First-principles data

Formula & Space group & System & Theory & Result & expt. \\
\hline
monoclinic C$_7$H$_8$Se & P2$_1$ & - & HSE06+D3(BJ) & calculated min. direct gap 4.204 eV; hole effective mass (harmonic mean over directions) 3.165 m₀ & - \\
orthorhombic SiTe & Cmc2$_1$ & - & TASK & calculated min. direct gap 1.337 eV & - \\
monoclinic Rb$_2$PbCd$_2$Se$_4$ & C2/m & - & mBJ & calculated min. direct gap 2.551 eV & - \\
hexagonal Ba$_4$Ta$_2$O$_9$ & P6$_3$/m & - & HSE & calculated min. direct gap 5.656 eV & - \\
6H-SiC & P63mc & started as P63mc & DFT-LDA & calculated min. direct gap 3.084 eV & SiC (3C, F-43m): smallest direct gap = 6.0 eV (298 K) \\
triclinic C$_6$H$_8$I$_4$Hg$_2$N$_2$ & P$\bar{1}$ & - & r2SCAN+D3(BJ) & calculated min. direct gap 2.576 eV & - \\
triclinic C$_{18}$H$_8$B$_2$N$_4$O$_4$ & P$\bar{1}$ & 3 GPa & HSE06+D3(BJ) & calculated min. direct gap 1.512 eV & - \\
tetragonal Mn$_2$GeSe$_4$ & I$\bar{4}$2m & - & DD-r2SCANH & calculated min. direct gap 2.227 eV; maximum atom-resolved spin moment 4.278 μB & - \\
OF2 & P42/mnm & - & r2SCAN+D3(BJ) & calculated min. direct gap 1.317 eV & - \\
HfS2 & P63/mmc & on the lattice of TiS2 & HSE06+D3(BJ) & calculated min. direct gap 1.527 eV & - \\
orthorhombic H$_5$NCl$_2$ & Imm2 & - & HSE06+D3 & calculated min. direct gap 6.832 eV & - \\
HgZn3SSe3 & Cm & - & TASK & calculated min. direct gap 1.802 eV & - \\
tetragonal In$_4$Ga$_3$AlAs$_8$ & P$\bar{4}$m2 & -3% axial strain in the [110] direction & TASK & calculated min. direct gap 0.971 eV & - \\
tetragonal LaAgW$_2$O$_8$ & I$\bar{4}$ & uniaxial [110] strain of +1.5%, laterally clamped & HSE & calculated min. direct gap 4.789 eV; E$_{strained}$ − E$_{unstrained}$ 0.911 meV atom⁻¹; tension-positive uniaxial stress 1.703 GPa & - \\
wurtzite MgSe & P6$_3$mc & -1.5% axial strain in the [11$\bar{2}$0] direction & HSE & calculated min. direct gap 3.676 eV; hole effective mass (harmonic mean over directions) 0.582 m₀; E$_{strained}$ − E$_{unstrained}$ 0.886 meV atom⁻¹; tension-positive uniaxial stress -0.747 GPa & unstrained MgSe (zinc blende, F-43m): band gap = 4.05 eV (300 K) \\
cubic CsSbN$_2$ & Fd$\bar{3}$m & 4 GPa & PBEsol+D3 & calculated min. direct gap 0.812 eV & - \\